Simulation summary

amorphous HfO2 with 6.7×10¹⁴ OH/cm², reaction O-[C3H9Si]* + MoO2Cl2 → O-MoOCl2(O[C3H9Si])* at a full inhibitor layer of (dimethylamino)trimethylsilane (bound by SiMe3(NMe2) + H* → SiC3H9* + C2H7N; 2.5 per nm²), less one molecule per cell,, surface cell area 1.19 nm² by HSE06-D3(BJ)//r2SCAN+rVV10 (remark: not checked against measurements; one patch of a glass that a learned potential made) → transition-state level, with the zero of energy at the separated reactants 0.50 eV, surface reaction barrier starting from the adsorbed state 2.24 eV, energy change of reaction from isolated reactants to adsorbed products -1.56 eV
amorphous Al2O3 with 7.2 OH per nm², reaction MoCl5 → MoCl4* + Cl* (with one of the surface's O pulled off it and onto the Mo in the product's settled form, so that the unit has no bond to the surface), 1.11 nm² cell by rev-vdW-DF2//r2SCAN+rVV10 (remark: r2SCAN+rVV10 missed its lab check on barriers; a higher saddle may lie on the way; one patch of a glass that a learned potential made; other bonds change too; the slab has a lower form) → transition-state level, with the zero of energy at the separated reactants -1.41 eV
clean TiN(100), reaction [C4H3S]* + Ru(tmm)(CO)3 → [C4H3S]Ru(tmm)(CO)2* + CO (Ru(tmm)(CO)3 = tricarbonyl(trimethylenemethane)ruthenium) at a full inhibitor layer of thiophene (bound by thiophene → C4H3S* + ½ H2; 3.9 per nm²), less one molecule per cell,, surface cell area 1.78 nm² by optB88-vdW//r2SCAN+rVV10 (remark: not checked against measurements; an unconfirmed saddle) → transition-state level, with the zero of energy at the separated reactants 0.70 eV, surface reaction barrier starting from the adsorbed state 2.01 eV
hydroxylated m-ZrO2(-111) surface (4.5 bridging OH/nm²), reaction O-H* + Ru(EtCp)2 → O-Ru(EtCp)* + EtCpH (Ru(EtCp)2 = bis(ethylcyclopentadienyl)ruthenium) at a full inhibitor layer of 3-hexyne (bound by hexyne + H* → C6H11*; 3.0 per nm²), less one molecule per cell,, surface cell area 1.33 nm² by ωB97M-V//r2SCAN+rVV10 (remark: not checked against measurements; the reference layer relaxed to a lower form) → transition-state level, with the zero of energy at the separated reactants 1.30 eV, surface reaction barrier starting from the adsorbed state 2.26 eV, change in transition-state energy due to the inhibitor (inhibited − uninhibited, most favorable site on each) 0.29 eV, energy change of reaction from isolated reactants to adsorbed products 1.11 eV, ΔE_rxn (separated reactants → separated products) 2.41 eV
Si27C18O45H54 supercell representing low-k OSG (SiCOH) with 2 terminal methyls per 3 Si, reaction Si-O + H2S → Si-SH + H-O of one molecule with one Si-O bond, single typical site: bond length 1.62 Å, Si under attack with 3 O and 1 C neighbors, departing O with 2 Si neighbors and a bond angle of 150° by r2SCAN on r2SCAN+rVV10 geometries (remark: barely checked against measurements; the glass is a bond-switching model; probably about 0.2 eV too low, to judge by coupled cluster on molecules) → transition-state energy relative to the gas-phase molecule and pristine glass 2.17 eV, barrier height from the molecule's lowest-energy configuration adjacent to the bond 2.25 eV
amorphous SiO2 with 4.1×10¹⁴ OH/cm², reaction [C2H5O]* + MoO2Cl2 → Cl* + [C2H5O]MoO2Cl at a full inhibitor layer of ethanol (bound by EtOH + OH* → C2H5O* + H2O; 3.4 per nm²), surface cell area 1.45 nm² by rev-vdW-DF2//r2SCAN+rVV10 (remark: not checked against measurements; an unconfirmed saddle; one patch of a glass that a learned potential made; the slab has a lower form) → transition-state level, with the zero of energy at the separated reactants 0.67 eV, surface reaction barrier starting from the adsorbed state 1.13 eV
bare tungsten(110), reaction [C5H4N]* + Hf(MeCp)2Me(OMe) → Me* + [C5H4N]Hf(MeCp)2(OMe)* (Hf(MeCp)2Me(OMe) = methoxo(methyl)bis(methylcyclopentadienyl)hafnium) at a full inhibitor layer of pyridine (bound by pyridine → C5H4N* + ½ H2; 4.7 per nm²), less one molecule per cell,, surface cell area 1.48 nm² by r2SCAN+rVV10 (remark: not checked against measurements; the top may be a constrained point on the way into the layer) → transition-state level, with the zero of energy at the separated reactants -0.08 eV
bare Cu(111), reaction Hf(OtBu)4 → C16H35HfO4* + H* (by C-H scission; Hf(OtBu)4 = tetrakis(tert-butoxo)hafnium) at a full inhibitor layer of butanethiol (bound by BuSH → C4H9S* + ½ H2; 6.1 per nm²), 1.48 nm² cell by r2SCAN+rVV10 (remark: not checked against measurements; a surface atom is drawn up, over an unknown barrier; from a constrained structure, not a true saddle) → transition-state level, with the zero of energy at the separated reactants 3.76 eV, surface reaction barrier starting from the adsorbed state 4.32 eV, change in transition-state energy due to the inhibitor (inhibited − uninhibited, most favorable site on each) 4.10 eV